r2SCAN meta-GGA run on intermetallic HfTa2Fe9 [No. 166] finished: abs(m_spin) on Hf (SOC) = 0.40 Bohr magnetons, abs(m_spin) on Ta (SOC) = 0.57 Bohr magnetons, total spin magnetization with SOC = 18.43 μB per formula unit
HSE06 hybrid DFT run on BaSrCaFeO6 [F-43m] finished: calculated single-spin-channel band gap = 3.19 eV
r2SCAN meta-GGA run on calcium ruthenium copper germanide (Ca2RuCu3Ge4) [No. 115] finished: imaginary part of the dielectric constant due to interband transitions at 0.5 eV = 50, imaginary part of the dielectric constant due to interband transitions at 0.75 eV = 28, imaginary part of the dielectric constant due to interband transitions at 1 eV = 29, imaginary part of the dielectric constant due to interband transitions at 1.25 eV = 37, imaginary part of the dielectric constant due to interband transitions at 1.5 eV = 23, imaginary part of the dielectric constant due to interband transitions at 2 eV = 12
r2SCAN meta-GGA run on intermetallic YAgAu [No. 123] finished: shear elastic modulus = 35.5 GPa, Young modulus = 94.7 GPa, Poisson's ratio ν = 0.33, density = 10.4 g cm⁻³, bulk modulus (K) = 93.7 GPa, universal anisotropy index (5G_V/GR + KV/KR − 6) = 0.99
r2SCAN meta-GGA run on AuTlPSe2S [No. 12] finished: r2SCAN band gap without spin-orbit coupling = 1.30 eV
r2SCAN+U run on yttrium molybdenum oxide (YMoO3) [No. 62] finished: bulk modulus K = 186 GPa
r2SCAN meta-GGA run on potassium strontium americium oxide (K3SrAm2O6) [No. 12] finished: average volume per atom = 17.3 Å3/atom
r2SCAN meta-GGA run on Ca3GeS4 [Pmm2] finished: Ge 4s orbital occupancy per atom = 1.9, barycentre of the filled part of the Ge 4s band referenced to the valence band edge Ev = -6.51 eV, Ge 4p orbital occupancy per atom = 1.8, S 3p orbital occupancy per atom = 5.2, barycentre of the filled part of the S 3p band referenced to the valence band edge Ev = -2.53 eV